{"formula": "Sr2Ag3GaSn4", "sg": "P-4m2, no. 115", "xc": "r²SCAN", "unscreened Drude plasma energy [eV]": 4.55, "smallest principal Drude plasma energy ħω_p [eV]": 1.77, "first (lowest) plasmon energy [eV]": 11.89, "opaque-surface solar absorptance α_sol [%]": 42, "luminous transmittance T_lum for a 10 nm thin film [%]": 25, "hyperbolic spectral bandwidth Δ(ħω) [eV]": 0.00}
{"formula": "YFeAl2", "sg": "Cmcm", "xc": "r²SCAN", "interband contribution to ε2 at 3 eV": 12, "interband contribution to ε2 at 5 eV": 8.5}
{"formula": "C8H13NO5S", "sg": "Cmc21, no. 36", "xc": "r2SCAN+rVV10", "N 2p electron count per atom (filled states)": 3.7, "centre of gravity of the occupied N 2p states with respect to the top of the valence band [eV]": -4.16, "S 3p electron count per atom (filled states)": 2.6, "centre of gravity of the occupied S 3p states with respect to the top of the valence band [eV]": -4.80}
{"formula": "HfTiMn2", "sg": "P4/mmm, no. 123", "xc": "r²SCAN", "absorption cross section per particle volume (C_abs/V) for a small sphere immersed in water, 400 to 700 nm [μm²/μm³]": 17, "absorption cross section per particle volume (C_abs/V) for a small sphere immersed in water, 700 to 1350 nm [μm²/μm³]": 8.6}